| Compound | Symmetry | System | Method | Remark | Surface energy [J/m2] |
|---|---|---|---|---|---|
| TiV2Mn2 | I4/mmm | (107) surface | r²SCAN | - | 2.47 |
| orthorhombic magnesium silicon nitride(120) slab | - | - | DFT-LDA | - | 2.41 |
| Ni12Ir4Ge10BAs5(101) slab | P1 | NM calculation | r²SCAN | - | 1.24 |
| IrPtB | Pnma | (011) surface | r2SCAN+rVV10 | - | 2.12 |
| W26C27(051) slab | Amm2 | - | r²SCAN | - | 3.64 |
| KPtGa6(102) slab | P4/mmm | - | r2SCAN+rVV10 | perhaps lowered by a distortion | 0.96 |
| BiRuS(11-1) slab | P2_1/c | - | r²SCAN | - | 1.00 |
| GeSeS(100) slab | P2_1/c | - | r2SCAN+rVV10 | - | 0.12 |
| K4La10Te11(0001) slab | P-3m1 | - | r2SCAN+rVV10 | - | 0.15 |
| ZnRuN2 | I-42d | (112) surface | r²SCAN | - | 1.11 |
| α-BaAl2Ge2(100) slab | - | - | r²SCAN | - | 0.83 |
| SiB6CP6(11-20) slab | R3m | - | r2SCAN+rVV10 | - | 2.36 |
| Cd30SnSe21S11(11-1) slab | Cm | - | r2SCAN+rVV10 | - | 0.51 |
| Hf3Ir2CuInSb2 | Imm2 | (130) surface | GGA-PBEsol | - | 1.98 |
| LiSbS2 | Pnma | (015) surface | r2SCAN+D4 | - | 0.38 |
| AgAu2Al6 | P-3m1 | (01-11) surface | r²SCAN | - | 1.19 |